| Crystal | Theory | V-N distance (reacting bond in the first reactant) [Å] | V-N Mayer bond order (reacting bond in the first reactant) | Hirshfeld charge on the V in the first reactant [e] | H-N distance (reacting bond in the second reactant) [Å] | H-N Mayer bond order (reacting bond in the second reactant) |
|---|---|---|---|---|---|---|
| vapor-phase protonolysis of V(N(CH3)2)4 with N2H4, yielding V(N(CH3)2)3(NH2NH) + HN(CH3)2 | ωB97X-D3(BJ) | 1.85 | 0.95 | 0.43 | 1.02 | 0.99 |